Calculated properties

Pb3Se4 (space group C2/m), on the lattice of Sn3Se4 by HSE06 hybrid DFT -> computed band gap 0.00 eV
Li3UO4 (space group I4/mmm), +1% uniaxial strain along [100] by HISS -> computed band gap 5.15 eV